DFT-LDA predicts that In6TeSe2S3 (space group Cm) (-1.2% strain applied along the [100] axis) (remark: doubtful: the gap is so narrow that the bands may be inverted) has an electron effective mass of 0.06 m_0.
GFN1-xTB (tight binding) gives Si5GeN8 (space group Pm) an electron effective mass of 0.89 m_0.
r2SCAN meta-GGA gives hexagonal perovskite NiRbCl3 (ε_biax = -2.25% in the (0001) plane, all other strains zero) (remark: doubtful) an electron effective mass of 4.59 m_0.
DFT (PBEsol) gives Si2GeO6 (space group C222) (biaxial ε_∥ = +2%, (100) plane) an electron effective mass of 0.54 m_0.
GLLB-SC gives Cd3SSe2 (space group R3) (biaxial ε_∥ = +1%, (0001) plane) an electron effective mass of 0.12 m_0.
PBE+D3(BJ) gives ordered In0.5Ga0.5Se (space group R3m) an electron effective mass of 0.07 m_0.
PBEsol+U+D3 predicts that CuSO3 (space group P2_1/m) (remark: doubtful) has an electron effective mass of 0.69 m_0.
r2SCAN meta-GGA gives thenardite-type Ag2SO4 (biaxial ε_∥ = -2%, (100) plane) an electron effective mass of 0.47 m_0.
DFT (PBE) gives K6Si2O7 (space group P21/c) (+3% biaxial strain in the (100) plane) an electron effective mass of 0.47 m_0.
DFT (PBE) gives Pb2MgTeO6 (space group Fm-3m) an electron effective mass of 0.46 m_0.
DFT-LDA gives GeSiO4 (space group C2) (-0.8% biaxial strain in the (001) plane) an electron effective mass of 0.55 m_0.
DFT (PBEsol) gives Ge3SiO8 (space group C2/m) (+2.25% shear strain between [100] and [010]) an electron effective mass of 0.29 m_0.
DFT (PBE) gives ordered Al0.25In0.5Ga0.25N (space group Cm) an electron effective mass of 0.10 m_0.
DFT (PBEsol) predicts that calcite-type GaBO3 (biaxial ε_∥ = +2.4%, (0001) plane) has an electron effective mass of 0.52 m_0.
DFT (PBE) predicts that ScGe2TaO6 (space group Fm-3m) (under 1.5 GPa pressure) has an electron effective mass of 0.29 m_0.
PBE+D3(BJ) predicts that SiC (space group P3m1) has an electron effective mass of 0.35 m_0. In the lab, SiC (alpha, wurtzite, P63mc) shows an electron mass of 0.6 m_e (300 K).